{"formula": "Mg8Os3SiH18", "sg": "Cmmm, No. 65", "case": "Li-on-Mg substitution (LiMg)", "xc": "r²SCAN, against HSE06's band edges", "dopant acceptor level above the VBM [eV]": 0.12, "depth of the defect's deepest level from the nearer band edge [eV]": 0.12}
{"formula": "Be3Te2I2", "sg": "P-4m2, No. 115", "case": "Li-on-Be substitution (LiBe)", "xc": "a hydrogen-like model (on r²SCAN+rVV10's band mass)", "remark": "a hydrogen-like estimate", "dopant acceptor level above the VBM [eV]": 0.22, "depth of the defect's deepest level from the nearer band edge [eV]": 0.22}